Computed values

Calculations on an O vacancy with added F near the Al2O3/4H-SiC(0001) interface (0.8 Å into the amorphous Al2O3 from interface 1, the Si face (0001) of 4H-SiC against Al2O3) with r2SCAN (remark: one site in one model; a metastable level in HSE06; the glass itself may hold the carrier; includes a wider rearrangement of the stack; the same calculation in HSE06 missed its lab check) yield a transition level above valence band of 4H-SiC (0/-1) of 2.00 eV.
With HSE06, we obtain for a C DB (three Si back bonds) with the DB atom replaced by Al near the interface of SiO2 on the (0001) and (000-1) faces of 4H-SiC (distance from interface 2 0.9 Å, within 4H-SiC, (000-1) C-face in contact with SiO2) (remark: one site in one model; includes a wider rearrangement of the stack; its depth differs with its charge; this method missed its lab check) a transition level above valence band of 4H-SiC (+4/+2) of 0.56 eV, a transition level above valence band of 4H-SiC (+2/+1) of 1.46 eV and a transition level above valence band of 4H-SiC (+1/0) of 1.59 eV.